Calculated properties

PBE0 gives In on Hf's site next to Sc on Hf's site in monoclinic HfO2 (P21/c) (remark: the host may rearrange around In_Hf–Sc_Hf(+1); the host may rearrange around In_Hf(+1)) a pair binding energy (In_Hf^+ + Sc_Hf^0 → (In_Hf-Sc_Hf)^+, > 0 is attractive) of 0.22 eV.